Simulation summary

HSE06 on r2SCAN+rVV10 geometries gives Ba-doped, O-deficient tetragonal ZrO₂ (P42/nmc) with Ba on 3.12% of cation sites and compensating vacancies on 1.56% of O sites (clamped to the polar phase's (111) plane at +1% biaxial strain, in its own lowest orientation, one quasi-random Zr31BaO63 cell) (remark: the same calculation in r2SCAN+rVV10 missed its lab check; the tetragonal cell is distorted, and is tetragonal only on average) a film energy relative to the polar orthorhombic phase (Pca2_1) film of 17.9 meV per formula unit.